Computed values

compound; symmetry; system; functional; remark; principal ¹⁷O hyperfine value (smallest in size) [MHz]; principal ¹⁷O hyperfine value (middle in size) [MHz]; principal ¹⁷O hyperfine value (largest in size) [MHz]; core-polarization part of the isotropic ¹⁷O hyperfine coupling [MHz]
monoclinic ZrO2; -; Au_Zr center, charge +2, spin 1/2, about C1 symmetry, nucleus: O with 1 Au at 2.01 Å and 2 Zr at 2.18 to 2.26 Å, 2.64 Å from the atom with the most spin; HSE; -; 0.24; 0.88; -19.3; 5.58
quartz (SiO2); P3_221; (Ga_Si + Ge_Si) complex, charge 0, spin 1/2, about C1 symmetry, nucleus: O with 1 Ge at 1.81 Å and 1 Ga at 2.01 Å, with the most spin; HSE; HSE06, which gave the structure, may spread the hole too far; 83.1; 85.5; -312; 112
alpha-Al2O3; R-3c; (Zn_Al + Cu_i) complex, charge +1, spin 1/2, about C1 symmetry, nucleus: O with 4 Al at 1.91 to 2.10 Å and 1 Cu at 1.97 Å, 1.97 Å from the atom with the most spin; HSE; -; -17.2; -17.3; -56.4; 9.92